Calculated properties

Q: What does LDA give for boron nitride (BN) (space group F-43m, #216) (at 4 GPa)?
A: The hole mass (harmonic mean over directions) is 0.523 m_e.

Q: What does PBE give for half-Heusler GeNiTi (space group F-43m, #216)?
A: The hole mass (harmonic mean over directions) is 0.876 m_e.

Task: estimate the PBE result for CuInS2 (space group R-3m) (remark: doubtful).
Answer: hole mass (harmonic mean over directions) 0.788 m_e
Experiment gives CuInS2 (roquesite, I-42d) a hole mass of 1.3 m_e (Hall effect).

Q: What does r²SCAN give for hexagonal trilithium phosphide (space group P63/mmc, #194)?
A: The hole mass (harmonic mean over directions) is 0.672 m_e.

Q: What does LDA give for zircon-type lutetium vanadate (remark: doubtful)?
A: The hole mass (harmonic mean over directions) is 8.555 m_e.

Task: estimate the PBEsol result for caesium silver antimony chloride double perovskite (space group Fm-3m, #225) (at 2 GPa).
Answer: hole mass (harmonic mean over directions) 0.332 m_e

Task: estimate the GFN1-xTB (tight binding) result for 3C-SiC (space group F-43m) (+1.5% biaxial strain in the (110) plane).
Answer: hole mass (harmonic mean over directions) 0.740 m_e, energy relative to the unstrained cell 7.181 meV/atom and mean in-plane stress, positive in tension 6.667 GPa
Experimentally, unstrained SiC (3C, F-43m) has a hole mass of 0.45 m_e.

Task: estimate the LDA result for Cu3In2O6Y (space group C2/m, #12) (remark: doubtful).
Answer: hole mass (harmonic mean over directions) 2.752 m_e

Task: estimate the PBEsol result for GaInP2 (space group P3m1).
Answer: hole mass (harmonic mean over directions) 0.190 m_e, shear modulus (Hill average) 39.28 GPa, Young's modulus (Hill average) 100.0 GPa, elastic constant C11 127.3 GPa and elastic constant C12 48.95 GPa

Q: What does LAK give for KYTe2 (space group R-3m)?
A: The hole mass (harmonic mean over directions) is 0.397 m_e.

Q: What does optB88-vdW give for rock-salt calcium monoselenide (space group Fm-3m, #225) (at 6 GPa)?
A: The hole mass (harmonic mean over directions) is 0.375 m_e.

Q: What does PBEsol give for SiGeO4 (space group Cmmm)?
A: The hole mass (harmonic mean over directions) is 1.252 m_e.